DFT results

HSE06 hybrid DFT predicts that In<sub>4</sub>ScCl<sub>7</sub> [C2/m, #12] has a computed least direct gap of 2.50 eV and a computed band gap with spin-orbit coupling of 2.50 eV.

r2SCAN meta-GGA gives LuRbP<sub>2</sub>O<sub>7</sub> [P2<sub>1</sub>/c, #14] a distance to the next valence band of 0.00 eV.

r²SCAN shifted to the HSE06 gap predicts that Rb<sub>3</sub>Ta<sub>3</sub>O<sub>12</sub>B<sub>2</sub> [P-62m, #189] has an onset of direct absorption at 1 per μm of 4.95 eV, a computed onset above band gap of 0.80 eV, an onset of direct absorption at 10 per μm of 5.34 eV, a direct absorption at 589 nm of 0.00 per μm and an efficiency of an ideal solar cell 0.5 μm thick by direct absorption of 0.0 %.

r²SCAN+rVV10 predicts that C<sub>4</sub>H<sub>12</sub>CuN<sub>8</sub> [P-1, #2] has a distance to the next valence band of its spin of 0.07 eV.